{"formula": "freestanding Hf₀.₅Zr₀.₅O₂ membrane with (111) faces and 6 cation layers, derived from the polar oIII polymorph (Pca2_1)", "case": "polar axis c, Hf and Zr in alternate planes, with 1 × (OH⁻ added on the positive face and H⁺ added on the negative face), doped with 1 Ti for Hf per 45 Å² cell, dopants in the middle layers", "xc": "PBEsol on r²SCAN+rVV10 geometries", "remark": "not checked against measurements", "solution energy relative to rutile TiO₂ and monoclinic HfO₂ [eV per Ti]": 0.347}
{"formula": "a free-standing (110) film of 6 cation layers cut from rutile (P42/mnm) SnO2", "case": "2×1 cell, bare, doped with 1 Ti for Sn per 43 Å² cell, dopants in the middle layers", "xc": "r²SCAN on r²SCAN+rVV10 geometries", "remark": "not checked against measurements", "solution energy (taking up rutile TiO2 and giving off rutile SnO2) [eV per Ti]": 0.323, "vacuum-level step change abs(ΔE_vac(doped) − ΔE_vac(undoped)) [eV]": 0.11}